DFT results

monoclinic copper rhodium telluride (CuRhTe4) (space group #14); r2SCAN0; cell volume per atom: 23 Å^3/atom
trigonal intermetallic Mn5Co6Ga (space group #164); r²SCAN; cell volume per atom: 12 Å^3/atom
monoclinic Al(SeH)Se (space group #6); r²SCAN; cell volume per atom: 23 Å^3/atom
hexagonal nickel germanide (Ni5Ge2) (space group #185); r²SCAN; cell volume per atom: 11 Å^3/atom